DFT results

When Hf0.5Zr0.5O2 (alloy, mixed orthorhombic/tetragonal) is measured, the static permittivity is 36 (298 K, 10 nm ALD film, oxygen-rich (10 s ozone dose), 1 kHz, zero bias, small-signal capacitance). Calculations on tetragonal ordered Hf₀.₅Zr₀.₅O₂ (#115) with DFT-PBEsol yield a static dielectric constant ε0 of 55.3.
With DFT-PBE, we obtain for trigonal ordered Hg₀.₅Mg₀.₅S (#156) (+2% strain along [0001], no Poisson relaxation) (remark: doubtful) a static dielectric constant ε0 of 13.2.
Calculations on orthorhombic aluminum thiophosphate (#16) with PBE+D3(BJ) yield a static dielectric constant ε0 of 5.4.
Experiment gives unstrained NaCl (Fm-3m) a static permittivity of 6.12 (298 K, DC). Calculations on halite (sodium chloride) (uniaxial [111] strain of -3%) with DFT-PBEsol yield a static dielectric constant ε0 of 5.7.
With DFT-PBE, we obtain for TiSiC2 (P3m1) a static dielectric constant ε0 of 19.4.
With DFT-PBEsol, we obtain for cubic ordered Cd₀.₇₅Zn₀.₂₅S (#215) (+1% (001) biaxial strain, out-of-plane dimension fixed) (remark: doubtful) a static dielectric constant ε0 of 10.0.
With DFT-PBEsol, we obtain for triclinic GaScGeSiO₇ (#1) ((001) biaxial strain, ε = -2%) a static dielectric constant ε0 of 11.6.
When Si3N4 (phase not stated) is measured, the static permittivity is 7.5 (300 K). Calculations on willemite-II silicon nitride with DFT-PBE yield a static dielectric constant ε0 of 9.5.
Calculations on InBN2 (P3m1) (at 6 GPa) with DFT-PBE (remark: doubtful) yield a static dielectric constant ε0 of 25.3.
In the lab, unstrained LiCl (rock salt, Fm-3m) shows a static permittivity of 11.86. Calculations on B1 lithium chloride ((110) biaxial strain, ε = -1%) with DFT-PBEsol yield a static dielectric constant ε0 of 10.8.
Calculations on tetragonal ordered Ga₀.₅Al₀.₅P (#115) (+1.5% strain along [001], no Poisson relaxation) with DFT-PBEsol yield a static dielectric constant ε0 of 11.8.
Calculations on monoclinic zinc germanium nitride (#14) with DFT-PBEsol yield a static dielectric constant ε0 of 10.2.